Calculated properties

Formula & Symmetry & System & Theory & Zero-phonon line for electron capture in charge state -1 [eV] & Relaxation energy E$_{rel}$ (electron capture, initial charge -1) [eV] & Mean energy of the phonons coupled to electron capture by a center of charge -1 [meV] & Lower-bound Huang-Rhys factor for capture of an electron by the defect with charge -1 & Classical barrier height E$_{b}$ for radiationless electron capture at defect charge -1 [eV] & Peak emission energy E$_{em}$ for electron capture at charge -1 (if radiative) [eV] \\
\hline
cubic strontium yttrium oxide & Fd-3m, No. 227 & $\mathrm{V_{Sr}}$ center & r2SCAN with HSE06 band edges & 3.48 & 1.22 & 48 & 25.4 & 1.04 & 2.26 \\